Computed values

tsumoite (BiTe), (Bi_Te + Te_Bi) defect complex, charge: 0 by r2SCAN+rVV10 → energy to exchange two nearby atoms 0.11 eV
Ge2Sb2Se5 [P-3m1], Ge and Sb on each other's sites, charge: 0 by r2SCAN+rVV10 → energy to exchange two nearby atoms 0.03 eV
rhombohedral Sb2Te3 [R-3m, #166], (Sb_Te + Te_Sb) defect complex, charge: 0 by r2SCAN+rVV10 → energy to exchange two nearby atoms 1.00 eV
MgCdO2 (magnesium cadmium oxide) [R-3m, #166], (Cd_Mg + Mg_Cd) defect complex, charge: 0 by r2SCAN → energy to exchange two nearby atoms 0.44 eV
ScZr4N5 (scandium zirconium nitride) [I4/m, #87], (Sc_Zr + Zr_Sc) defect complex, charge: 0 by r2SCAN → energy to exchange two nearby atoms 0.06 eV
intermetallic Ni7Pt [Fm-3m, #225], (Ni_Pt + Pt_Ni) defect complex, charge: 0 by r2SCAN → energy to exchange two nearby atoms 0.01 eV
Ge1 O8 Si3 [P3221, #154], (Ge_Si + Si_Ge) defect complex, charge: 0 by r2SCAN → energy to exchange two nearby atoms 0.01 eV
Ba8HfTi7O24 [I4mm], Hf and Ti on each other's sites, charge: 0 by r2SCAN → energy to exchange two nearby atoms 0.02 eV
InSb-I, (In_Sb + Sb_In) defect complex, charge: 0 by r2SCAN+rVV10 → energy to exchange two nearby atoms 1.78 eV
InGa7N8 [Cm], Ga and In on each other's sites, charge: 0 by r2SCAN → energy to exchange two nearby atoms -0.40 eV
Mg30CdZnO32 [P4/mmm], Cd and Mg on each other's sites, charge: 0 by r2SCAN → energy to exchange two nearby atoms -0.11 eV
As1 In2 P1 [I-42d, #122], (As_In + In_As) defect complex, charge: 0 by r2SCAN+rVV10 → energy to exchange two nearby atoms 3.14 eV
HfFeSi [Pnma], Fe and Si on each other's sites, charge: 0 by r2SCAN → energy to exchange two nearby atoms 2.83 eV
1T-ZrTe2, (Te_Zr + Zr_Te) defect complex, charge: 0 by r2SCAN+rVV10 (remark: ends as another defect, in which an exchanged atom lies far from the site that it was given) → energy to exchange two nearby atoms 5.92 eV
aluminium cyclohexaphosphate (AlP3O9), (O_P + P_O) defect complex, charge: 0 by r2SCAN (remark: ends as another defect, in which an exchanged atom lies far from the site that it was given) → energy to exchange two nearby atoms 11.20 eV
ZrGe2 (zirconium germanide) [Cmcm, #63], (Ge_Zr + Zr_Ge) defect complex, charge: 0 by r2SCAN → energy to exchange two nearby atoms 3.54 eV